Simulation summary

According to HSE06, tetragonal (P42/nmc) HfO2 with Lu on 3.12% of the cation sites and Nb on 3.12% of the cation sites (stress-free, one quasi-random Hf30LuNbO64 cell) (remark: not checked against measurements) has a min(apc, bpc, cpc) of 5.062 Å, an intermediate axis length of the pseudocubic unit cell of 5.065 Å and a longest pseudocubic lattice constant of 5.196 Å.